Q: What does HSE06 ΔSCF on r2SCAN+rVV10 geometries give for a C atom (in C4H11NSi; bonded to H, N and C) of the adsorbed product of the step N-SiH2(NEt2)* + H → N-SiH2(NEtCHMe)* + H2 (earlier: SiH2(NEt2)2 binds at N-H and loses NEt2 as HNEt2) on β-Si₃N₄(0001) termination carrying 6.0 NH₂ + 6.0 NH per nm² (coverage 0.67 per nm²) (remark: its lab check passed, but had no case like this; the product may have lower forms; about the mean of a spin-split line)?
A: The C 1s core-level binding energy (CLBE, from the surface's pre-adsorption vacuum level, aligned to one measured peak) is 289.17 eV.

Q: What does r2SCAN+rVV10 give for one HF molecule on free-standing monolayer 1H-MoS2 with one Mo vacancy (in its physisorption well)?
A: The centre-of-mass height above the mid-plane of the sheet is 4.26 Å, the lateral dist. from CoM to defect center is 3.53 Å, the angle between the line from the molecule's F to its H and the normal that points away from the sheet is 145 degrees, the charge carried by the molecule according to Bader partitioning is -0.06 e, the minimum distance between H of the molecule and S of the sheet is 2.12 Å and the F-H bond length in the molecule is 0.951 Å.

Q: What does r2SCAN+rVV10 give for CF₂ adsorbed on the clean p(2×2) Si₀.₅Ge₀.₅(100) surface with buckled dimers (coverage 0.82 per nm², intact) (remark: this method missed its lab check; one random arrangement of the alloy)?
A: The ΔE_ads (negative means binding) is -2.20 eV.

Task: estimate the LAK on r2SCAN geometries result for an O atom (bonded to 3 In; 3.61 Å from the defect) at an O vacancy holding one H (charge +1; as H on metal; the missing O was bonded to 2 In and 1 Ga; nearest metals In at 2.0 Å, In at 2.2 Å, Ga at 2.9 Å, In at 3.3 Å and In at 3.9 Å) in In-Ga-Zn oxide (amorphous, 4:1:1 metal atomic ratio) (remark: such values missed their lab check; a learned potential made the glass; includes a lasting rearrangement of the glass).
Answer: C_Q(¹⁷O) 5.09 MHz

Q: What does HSE06 give for SrMg2Pd (Cmcm) (r2SCAN structure, axes a < c < b)?
A: The resistivity–mean free path product for transport along a, constant-λ approximation is 15.0 ×10⁻¹⁶ Ω m², the ρ₀λ product along b (constant mean free path approximation) is 25.6 ×10⁻¹⁶ Ω m², the product of bulk resistivity and electron mean free path for current along c, with constant mean free path is 11.6 ×10⁻¹⁶ Ω m² and the ρ×λ figure of merit (constant mean free path, from the isotropic average of the conductivity tensor) is 15.6 ×10⁻¹⁶ Ω m².

Q: What does r2SCAN-D4//ωB97X-D3(BJ) give for gaseous SMe (name: methanethiyl radical) (remark: this method's mean absolute error is over its lab check's limit)?
A: The adiabatic electron affinity EA_ad is 1.70 eV.

Task: estimate the r2SCAN+rVV10 result for GeH₄ on the 0.25 ML fcc-O (2×2) precovered Ir(111) surface (coverage 0.98 per nm², intact) (remark: at best metastable, as a reacted form is lower in r2SCAN+rVV10).
Answer: E_def,surf 0.00 eV, ΔE_def of the adsorbate 0.00 eV, interaction energy of the strained adsorbate and surface in the distortion/interaction analysis -0.32 eV, non-local van der Waals contribution to the adsorption energy -0.22 eV, change in zero-point vibrational energy on adsorption 0.01 eV and maximum harmonic frequency of the adsorbate 2157 1/cm

Task: estimate the rev-vdW-DF2 result for Sc(cyclo[CCHCHCHCH]) adsorbed on Al/Sc-terminated Al3Sc(111).
Answer: sum of net atomic Bader charges over the adsorbate -0.14 e, change in work function due to adsorption of one adsorbate per 1.16 nm² -0.85 eV and maximum harmonic vibrational wavenumber of the adsorbate 3127 1/cm

Task: estimate the harmonic transition-state theory on r2SCAN+rVV10//rev-vdW-DF2 result for the elementary step CH₃CH* + * → CH₃* + CH* on tetragonal MoSi₂(112) with Si termination (remark: the same calculation in rev-vdW-DF2 missed its lab check on barriers; the surface itself rearranges).
Answer: common logarithm of the rate constant of the back reaction in s⁻¹ per site, at 300 °C and unit coverages -11.3

Q: What does r2SCAN+rVV10 give for wurtzite AlN with Cr on 41.7% of the cation sites (stress-free, one quasi-random Al28Cr20N48 cell, uniform polarization reversal through the layered hexagonal structure) (remark: an electronic state is unsure)?
A: The volume per cation site (TS) is 20.63 Å³ and the (c/a)_TS is 1.317.

Q: What does ωB97M-V/SMD//B3LYP-D4 with 12 explicit outer waters give for the aqueous half-reaction [Cu(N2H4)(H2O)5]²⁺ + e⁻ ⇌ [Cu(N2H4)(H2O)3]⁺ + 2 H2O (ligand, in any protonation state: hydrazine) (remark: the method's mean absolute error on like measurements is 0.19 V)?
A: The standard potential E° vs. SHE is 0.28 V.

Task: estimate the rev-vdW-DF2//r2SCAN+rVV10 result for the reaction Mg(NMe3)* + NMe3(g) → Mg(NMe3)2* at a top Mg atom (originally bonded to 5 Cl) on (101̄4) surface of MgCl₂ (1.56 nm² cell) (remark: not checked against measurements; a state may be metastable).
Answer: ΔE_rxn for the ligand-uptake step -0.16 eV

Q: What does transition-state theory on HSE06-D3(BJ)//r2SCAN+rVV10 give for the reaction NH2* + aniline → NHPh* + NH3 on amorphous Si2N2O with 1.7 NH2, 3.4 OH and 3.4 NH per nm² (1.18 nm² cell, gas at 10 Pa) (remark: not checked against measurements; its edge-sharing tetrahedra may be unusually reactive; one patch of a glass that a learned potential made; the slab has a lower form)?
A: The E_a,des of the gaseous product at 250 °C (Arrhenius) is 0.29 eV and the lg(k_des/s⁻¹) for gaseous product desorption, T = 250 °C is 12.1.

Q: What does a mean-field microkinetic model on rev-vdW-DF2 (worse than guessing on published processes) give for thermal ALD of Ru on Ru(0001) using Ru(acac)3 and CH₃OH (doses: 10 Pa for 2 s then 100 Pa for 10 s, with 5 s purges, acac: acetylacetonate) (remark: this model missed its lab check; the model has no sink for the precursor's carbon, so any that stays limits growth; no growth of Ru, with solid C favoured; that may be false, as this functional puts deposition too far uphill; not yet steady)?
A: The net growth per cycle (GPC) of Ru at 100 °C is 0.00 atoms/nm².

Task: estimate the PBEsol result for wz-Al₀.₇₅Sc₀.₂₅N with a cation-site Y concentration of 4.17% (stress-free, one quasi-random Al34Sc12Y2N48 cell, single domain) (remark: the same calculation in r2SCAN+rVV10 missed its lab check).
Answer: piezoelectric strain constant d33 19.8 pm/V, piezoelectric strain constant d31 -7.4 pm/V, piezoelectric strain constant d15 -3.2 pm/V and d33,f of a substrate-clamped film along the c axis 11.03 pm/V

Task: estimate the r2SCAN+rVV10 result for a reorganized amorphous Ta₂O₅ surface with OH termination after HF adsorption to a coverage of 0.8 nm⁻² (1.27 nm² cell) (remark: one patch of a glass that a learned potential made).
Answer: back bonds broken per computational cell 0.0

Q: What does r2SCAN-D4/SMD//B3LYP-D4 give for the aqueous cleavage of the B-F bond of [B(OH)2F-F]⁻ by water (3 further explicit waters, in pure water, dissociative path) (remark: this method missed its lab check; the change with temperature is unreliable)?
A: The lg(k/s⁻¹) per bond from Eyring theory in pure H2O at 80 °C is 4.8 and the lg(k/s⁻¹) per bond from Eyring theory in pure H2O at 160 °C is 4.8.

Task: estimate the rev-vdW-DF2 result for cyclo[CH2CHCHCHCHCH] adsorbed on Al-terminated γ-TiAl(110).
Answer: sum of net atomic Bader charges over the adsorbate -0.74 e, change in work function due to adsorption of one adsorbate per 1.37 nm² -0.25 eV and maximum harmonic vibrational wavenumber of the adsorbate 3100 1/cm

Q: What does ωB97M-V//ωB97X-D3(BJ) give for the gas-phase dissociative ionization e⁻ + Rh(OH)3 → Rh(OH)2 + OH⁺ + 2 e⁻ (remark: not checked against measurements)?
A: The thermochemical onset at 0 K is 15.51 eV.

Q: What does r2SCAN ΔSCF give for N on C's site next to O on C's site in C (Fd-3m) (charge +1, atom: C with 1 O at 1.51 Å and 3 C at 1.51 to 1.54 Å, 1.5 Å from the defect) (remark: such values missed their lab check)?
A: The C 1s core-level shift relative to the perfect crystal is 2.74 eV, the C 1s initial-state CLS vs. defect-free bulk is 2.75 eV and the core-hole screening component of the carbon 1s XPS chemical shift vs. the defect-free crystal is -0.01 eV.

Task: estimate the r2SCAN molecular dynamics result for the recoil ejection of Si(CH3)2 from the surface of amorphous SiO2 with 4.1 Si-CH3 per nm² (kick along the outward normal to the group Si(CH3)2 as a whole, which has 2 Si-O bonds to the surface and whose Si lies 2.64 Å below the highest atom, 1.45 nm² cell at 0 K, one trajectory after a recoil of 15.83 eV) (remark: a learned potential made the glass).
Answer: potential energy change at 72.18 fs 8.78 eV, potential energy change at 89.35 fs 9.22 eV, potential energy change at 116.35 fs 10.09 eV, potential energy change at 150.71 fs 10.62 eV, potential energy change at 189.79 fs 9.89 eV and potential energy change at 233.27 fs 10.61 eV

Task: estimate the DLPNO-CCSD(T)/CBS//B3LYP-D4 plus ωB97M-V/SMD solvation result for the splitting of the silicon model compound Si(OH)₃-SiH₂OH at the Si-Si bond by the F⁻ anion in water (3 further explicit waters, etchant at 1 mol/L, associative path) (remark: this method missed its lab check).
Answer: Gibbs free energy change from the separated reactants to the product complex at 25 °C -110.1 kJ mol⁻¹

Task: estimate the rev-vdW-DF2 result for SiCH₃* -> CH₃* + Si* on CoSi₂(111) with Si termination (remark: this method missed its lab check).
Answer: activation barrier relative to the adsorbed reactant 1.54 eV

Task: estimate the ωB97X-D3(BJ) result for gaseous GeCl2(py) (name: dichloro(pyridine)germanium).
Answer: Ge–Cl interatomic distance (central atom to ligand) 2.233 Å, internuclear separation R(Ge–N) 2.142 Å, Cl–Ge–Cl valence angle 98 deg and angle subtended at Ge by Cl and N 90 deg

Task: estimate the PBEsol result for (Li, In)-codoped w-ZnO with Li on 4.17% and In on 4.17% of cation sites (stress-free, one quasi-random Zn44Li2In2O48 cell, single domain) (remark: not checked against measurements).
Answer: elastic stiffness constant C11 191 GPa, elastic stiffness constant C12 116 GPa, elastic stiffness constant C13 102 GPa, elastic stiffness constant C33 199 GPa and elastic stiffness constant C44 35 GPa

Task: estimate the r2SCAN result for an In atom (bonded to 5 O and 1 H; to 5 O without the defect; 1.79 Å from the defect) at interstitial H (charge -1; as H on metal; nearest metals Zn at 1.7 Å, In at 1.8 Å, Zn at 2.8 Å, In at 2.8 Å and Ga at 2.9 Å) in InGaZnO₄ in the amorphous phase (remark: not checked against measurements; a learned potential made the glass; usually not the lowest form at this charge; without the cell's charged background, about 0.2 eV higher per unit of positive charge; with the core hole its sign may differ).
Answer: initial-state In 1s core-level binding energy shift relative to the In average in the defect-free film -0.08 eV and initial-state In 1s core-level binding energy shift relative to the same atom in the defect-free structure -0.19 eV

Q: What does LDA give for ZrO₂, polar orthorhombic phase (Pca21) ((001) film at 0% biaxial strain) (remark: not checked against measurements)?
A: The theoretical band gap is 3.9 eV.

Task: estimate the ωB97M-V//PBE0-D3(BJ) result for the gas-phase reaction InH2Cl → InHCl + H (remark: not checked against measurements).
Answer: bond dissociation enthalpy at 298 K 293.4 kJ mol⁻¹, Gibbs free energy of reaction at 298 K and 1 bar 258 kJ mol⁻¹, Gibbs free energy of reaction at 500 K and 1 bar 233 kJ mol⁻¹ and Gibbs free energy of reaction at 700 K and 1 bar 208 kJ mol⁻¹

Task: estimate the r2SCAN-D4//ωB97X-D3(BJ) result for the gas-phase dissociative ionization e⁻ + AsH2(SH) → AsH(SH) + H⁺ + 2 e⁻ (remark: not checked against measurements).
Answer: thermochemical onset at 0 K 16.37 eV

Task: estimate the r2SCAN on r2SCAN+rVV10 geometries result for a t-Hf₀.₅Zr₀.₅O₂ (110) slab in vacuum (P42/nmc, 2 cation layers) (indexed on a 3.6 × 3.6 × 5.2 Å cell, Hf and Zr in alternate planes, with 2 H2O taken up on each face per 26 Å² cell) (remark: not checked against measurements; sensitive to the arrangement of H).
Answer: absolute electrostatic potential energy difference between the vacuum regions on either side of the slab 0.02 eV

Q: What does harmonic transition-state theory on r2SCAN+rVV10//rev-vdW-DF2 give for the surface reaction MoOCl₄* + SiH₃* ⟶ MoOCl₃* + SiH₃Cl* on the Si-terminated Mo₅Si₃(110) slab (remark: the same calculation in rev-vdW-DF2 missed its lab check on barriers; further bonds break past the saddle)?
A: The log10 k_fwd (s⁻¹ per site, unit coverages) at 200 °C is -4.6, the log10 k_fwd (s⁻¹ per site, unit coverages) at 300 °C is -1.4 and the log10 k_fwd (s⁻¹ per site, unit coverages) at 400 °C is 0.8.

Q: What does r2SCAN give for Sb on Ga's site in wurtzite GaN (P63mc) (net spin 0 μB at charge +2 and 1 μB at charge +1) (remark: such energies were too low in their lab check)?
A: The vertical photoionization energy for electron emission from charge state +1 is 1.15 eV and the vertical transition energy for radiative hole capture, initial charge state +1 is 1.22 eV.